DFT results

When hexagonal CaYPd4Mg2 (space group P-6m2, No. 187) is calculated with MACE-MPA-0 (machine-learned potential), the ΔHf is -0.75 eV/atom.
When tetragonal CdAs2 (space group I4122, No. 98) is calculated with LDA (remark: without LO-TO splitting), the maximum zone-center phonon frequency (no LO-TO splitting) is 257 1/cm.